DFT results

1. orthorhombic ordered SrHf0.5Zr0.5O3 (space group Pmm2): SevenNet-0 (machine-learned potential) formation energy -3.31 eV/atom
2. tetragonal intermetallic NiAgIr2 (space group P4mm): DFT (PBE) formation energy 0.16 eV/atom
3. LuScAl4O8 (space group C2/m): DFT (PBEsol) formation energy -2.88 eV/atom
4. YPtBi (space group F-43m): DFT (PBE) formation energy -1.05 eV/atom